compound	space group	method	result
orthorhombic YIr2Al4	Pnma, #62	r2SCAN meta-GGA	ε_2 at 0.5 eV excluding the intraband (Drude) term 82; ε_2 at 0.75 eV excluding the intraband (Drude) term 59; ε_2 at 1 eV excluding the intraband (Drude) term 41; ε_2 at 1.25 eV excluding the intraband (Drude) term 32; ε_2 at 1.5 eV excluding the intraband (Drude) term 26; ε_2 at 2 eV excluding the intraband (Drude) term 17
rutile-type chromium dioxide	-	r2SCAN+U	ε_2 at 3 eV excluding the intraband (Drude) term 1.3; ε_2 at 5 eV excluding the intraband (Drude) term 7.6
hexagonal Sc6CoAs2	P-62m, #189	r2SCAN meta-GGA	ε_2 at 3 eV excluding the intraband (Drude) term 11; ε_2 at 5 eV excluding the intraband (Drude) term 8.4
orthorhombic La3CrC3	Cmcm, #63	r2SCAN meta-GGA	ε_2 at 0.5 eV excluding the intraband (Drude) term 11; ε_2 at 0.75 eV excluding the intraband (Drude) term 13; ε_2 at 1 eV excluding the intraband (Drude) term 13; ε_2 at 1.25 eV excluding the intraband (Drude) term 14; ε_2 at 1.5 eV excluding the intraband (Drude) term 14; ε_2 at 2 eV excluding the intraband (Drude) term 13